Computed values

Formula  Symmetry  Theory  Remark  Net magnetic moment [μB/atom]
Eu2BrClF2  P4/nmm  r2SCAN  the magnetic order is undecided  0.00